We ran PW6B95-D3(BJ)//ωB97X-D3(BJ) on gaseous Co(CH3N(CH3)NH)(acac) (acac: acetylacetonate) (remark: a ground state's spin is unsure) and found that its E(S = 1/2) − E(S = 3/2) is -1.5 kJ mol⁻¹. We ran r²SCAN-D4//ωB97X-D3(BJ) on gaseous Rh(CH3O)3F3 (remark: the doublet is spin-contaminated, so the true gap may be twice this) and found that its E(S = 1/2) − E(S = 3/2) is 1.1 kJ mol⁻¹. We ran PBE0-D3(BJ)//ωB97X-D3(BJ) on gaseous Ru(OOH)F4 and found that its E(S = 1/2) − E(S = 3/2) is 4.8 kJ mol⁻¹. When gaseous Co(SiCl3)(acac) (acac: acetylacetonate) is calculated with r²SCAN-D4//ωB97X-D3(BJ), the E(S = 1/2) − E(S = 3/2) is 8.5 kJ mol⁻¹.